Compound	Symmetry	System	Method	Remark	Result	measured
Hf2VPd9	P4/mmm	neutral V-on-Pd antisite (site 1 of 4), 24-atom cell	PBEsol	doubtful	net spin magnetic moment per cell 1.905 Bohr magnetons	-
CaSb	P-62m, #189	point defect Bi_Sb (site 2 of 2), on 1 of 18 sublattice sites	HSE06	-	substitution energy E_sub 0.3 eV	-
Nb2CrMo3	R-3m, #166	-	r2SCAN	-	E_f 0.1 eV per atom	-
RbLiCdS2	C2/m, #12	(010) slab, t_film = 8.4 Å	r²SCAN+D3(BJ)-ATM	doubtful: it includes the strain energy of another functional's geometry	E_surf 0.5 J/m^2	-
Mg2TiSn	P4/mmm, #123	point defect V_Sn[0], supercell size: 32 atoms	r2SCAN	-	average outward displacement of the defect's nearest neighbors -0.018 Å; maximum change in position of a host atom 0.131 Å	-
YSc4In3N8	Pm	-	r2SCAN	-	a-axis length 5.655 Å; lattice parameter b 3.269 Å; lattice parameter c 10.77 Å	-
Zr2TaWC4	P2/m, #10	point defect Nb_Ta, on 1 of 4 sublattice sites	r²SCAN+SOC	-	density of states within about 0.4 eV of the Fermi energy 0.294 states/eV per atom	-
MnFe6Ge	P-6m2, #187	point defect Ge_Fe[0] (site 2 of 2), 24-atom supercell, elemental reference states	r2SCAN	-	formation enthalpy 0.0 eV	-
CaV2O6	C2/c, #15	(001) slab, t_film = 5.6 Å	MS-PBEl	-	calculated energy gap 3.2 eV	-
8H-ZnS	P63mc	Bi substituting for S (site 1 of 4), 1 in 32	CAM-B3LYP	doubtful	calculated max. energy gap near EF 1.624 eV; net spin magnetic moment per cell 0.000 Bohr magnetons; maximum local spin moment 0.000 Bohr magnetons	undoped ZnS (8H, P63mc): band gap 3.83 eV
Cu2ZnBr4	I-42m	(101) surface, 5.0 Å film	r2SCAN	-	calculated minimum direct band gap 2.451 eV	-
Fr2MgH4	I4/mmm, #139	point defect H_i[0], supercell size: 35 atoms	BLYP	doubtful: differences from other cells or methods may come from unequal k-meshes, smearings or other settings	maximum local spin moment 0.269 Bohr magnetons	-